hexagonal K3YIr2O9 [P6_3/mmc] was studied in HSE06, where its formation energy equals -1.50 eV/atom.
Within an optimally tuned hybrid (PBE-based, with a spin-orbit correction), trigonal KLiSb2O6 [P-31m] is found to have a computed excess of the least direct gap over the band gap, by the optimally tuned hybrid of 0.27 eV.
VCuZn2Ga2 [P4/nmm] was studied in r2SCAN, where its density equals 7.82 g/cm³, its energy above competing phases equals 40 meV/atom, its cohesive energy equals 3.02 eV/atom and its states at Fermi level equals 0.23 per eV per atom.
tetragonal TiNb2Sn [P4_2/mmc] was studied in PBE, where its volume equals 18.6 Å³/atom.
Within r2SCAN+U, Li2V3WO8 [C2/m] is found to have a volume of 10.7 Å³/atom.
Within r2SCAN, monoclinic YbMgC3 [C2/m] is found to have a formation energy of -0.14 eV/atom.
hexagonal CsH (cesium hydride) [P6_3/mmc] was studied in r2SCAN+rVV10, where its density equals 2.94 g/cm³, its energy above competing phases equals 67 meV/atom and its cohesive energy equals 1.79 eV/atom. Experiment gives CsH (Fm-3m) a cohesive energy of 82.7 kcal/mol (298 K). Experiment gives CsH (rock salt, Fm-3m) a density of 3.42 g/cm³ (direct determination).
Within r2SCAN+rVV10, KNi2AlO6 [P63/mcm] is found to have a volume of 12.8 Å³/atom.